Computed values

* fcc Au(110) with a hexagonal VB$_2$(10-11) overlayer: r2SCAN+rVV10 work of separation 2.62 J/m², shortest distance across 2.20 Å, contact potential -0.288 eV